DFT results

r2SCAN+rVV10 with HSE06 band edges predicts that La2BiO2(101) on an AgYTe2(101) substrate (remark: this method failed a lab check: a barrier's change between two metals on one substrate) has an electron barrier of 0.01 eV and a hole barrier of 1.43 eV.